Computed values

At the r2SCAN+rVV10 level, Pb5Ti4O13 in Pmmn shows an average volume per atom of 13.4 Å³ per atom.
At the r²SCAN level, the (013) facet of FeNiP in Pnma shows a specific surface energy of 1.60 J/m2.